We ran DFT (r2SCAN) on Mg1 N4 Zr3 in Pm-3m (face: (4 1 0)) and found that its average surface energy γ_avg of the Wulff particle is 1.51 J/m2, its Wulff area fraction of the main facet family is 100 %, its flatness of the equilibrium crystal habit is 1, its elongation of the equilibrium crystal habit is 1, its equilibrium morphology sphericity is 0.81 and its formation energy of a 5 nm nanoparticle is -1.649 eV per atom.
When MnFeB2 in Pmc21 is calculated with DFT (r2SCAN), the average surface energy γ_avg of the Wulff particle is 2.44 J/m2, the Wulff area fraction of the main facet family is 32 %, the flatness of the equilibrium crystal habit is 1.06, the elongation of the equilibrium crystal habit is 1.07, the equilibrium morphology sphericity is 0.93 and the formation energy of a 5 nm nanoparticle is -0.206 eV per atom.
When Na2La14Ge7Te8 in R-3m is calculated with DFT (r2SCAN), the average surface energy γ_avg of the Wulff particle is 0.37 J/m2, the Wulff area fraction of the main facet family is 53 %, the flatness of the equilibrium crystal habit is 3.02, the elongation of the equilibrium crystal habit is 1 and the formation energy of a 5 nm nanoparticle is -1.316 eV per atom.
When In3 Rb3 Rh9 Sn8 in P-6m2 is calculated with r²SCAN+rVV10, the average surface energy γ_avg of the Wulff particle is 0.27 J/m2, the Wulff area fraction of the main facet family is 81 % and the elongation of the equilibrium crystal habit is 1.
When B14 Hf6 Pb1 Sn1 Ta2 in P3m1 is calculated with DFT (r2SCAN), the average surface energy γ_avg of the Wulff particle is 0.49 J/m2, the Wulff area fraction of the main facet family is 87 % and the elongation of the equilibrium crystal habit is 1.
We ran DFT (r2SCAN) on C1 O1 Zr2 in R-3m and found that its average surface energy γ_avg of the Wulff particle is 1.70 J/m2, its flatness of the equilibrium crystal habit is 1.41, its elongation of the equilibrium crystal habit is 1, its equilibrium morphology sphericity is 0.87 and its formation energy of a 5 nm nanoparticle is -1.783 eV per atom.
When In8As6Te3 in P31m is calculated with r²SCAN+rVV10, the average surface energy γ_avg of the Wulff particle is 0.36 J/m2, the Wulff area fraction of the main facet family is 58 %, the flatness of the equilibrium crystal habit is 2.5, the elongation of the equilibrium crystal habit is 1 and the formation energy of a 5 nm nanoparticle is -0.236 eV per atom.
When Al1 C2 Ta1 Y2 in P6_3/mmc is calculated with DFT (r2SCAN), the average surface energy γ_avg of the Wulff particle is 1.28 J/m2, the flatness of the equilibrium crystal habit is 1, the elongation of the equilibrium crystal habit is 1.23 and the formation energy of a 5 nm nanoparticle is -0.330 eV per atom.
When Li2 N5 Ti4 in P-3m1 is calculated with DFT (r2SCAN), the average surface energy γ_avg of the Wulff particle is 0.68 J/m2, the Wulff area fraction of the main facet family is 76 %, the flatness of the equilibrium crystal habit is 6.02, the elongation of the equilibrium crystal habit is 1, the equilibrium morphology sphericity is 0.55 and the formation energy of a 5 nm nanoparticle is -1.532 eV per atom.
When ordered Hg0.25Zn0.75 in P6_3/mmc (face: (0 0 1)) is calculated with DFT (r2SCAN) (remark: with most of the surface rearranged), the average surface energy γ_avg of the Wulff particle is 0.40 J/m2, the flatness of the equilibrium crystal habit is 2.17, the elongation of the equilibrium crystal habit is 1, the formation energy of a 5 nm nanoparticle is 0.149 eV per atom and the area fraction of {001} facets in the Wulff shape is 42 %.
We ran DFT (r2SCAN) on C3 F6 N3 Th2 Y7 in Cm and found that its average surface energy γ_avg of the Wulff particle is 0.61 J/m2, its Wulff area fraction of the main facet family is 59 %, its flatness of the equilibrium crystal habit is 3.3, its elongation of the equilibrium crystal habit is 1.01, its equilibrium morphology sphericity is 0.68 and its formation energy of a 5 nm nanoparticle is -2.321 eV per atom.
When Bi2 In7 Se12 in R-3m is calculated with r²SCAN+rVV10, the average surface energy γ_avg of the Wulff particle is 0.24 J/m2, the Wulff area fraction of the main facet family is 57 %, the flatness of the equilibrium crystal habit is 3.24, the elongation of the equilibrium crystal habit is 1, the equilibrium morphology sphericity is 0.72 and the formation energy of a 5 nm nanoparticle is -0.483 eV per atom.